DFT results

- amorphous In-Zn mixed oxide with a molar In-to-Zn ratio of 1:5, Zn atom (bonded to 4 O; 3.55 Å from the defect) at an O vacancy holding one H (charge +1; as H on metal; the missing O was bonded to 3 In; nearest metals In at 2.1 Å, In at 2.2 Å, In at 2.9 Å, In at 3.5 Å and Zn at 3.6 Å): DFT (r2SCAN) (remark: not checked against measurements; a learned potential made the glass; without the cell's charged background, about 0.2 eV higher per unit of positive charge; with the core hole its sign may differ) initial-state Zn 1s binding-energy shift (relative to its element's mean in the defect-free film) -0.22 eV, initial-state Zn 1s binding-energy shift (relative to the same atom without the defect) -0.15 eV